First-principles data

Al4 Fe4 Nb3 Ru4 Ta1 (space group P-43m), temperature: 300, doping: 20 by scattering in proportion to the density of states in r²SCAN with spin-orbit coupling → Seebeck coefficient at 300 K and an electron concentration of 10²⁰ cm⁻³ with a scattering rate proportional to the density of states -22 μV K⁻¹, p-type Seebeck coefficient S (10²⁰ cm⁻³, 300 K, DOS-proportional scattering) 83 μV K⁻¹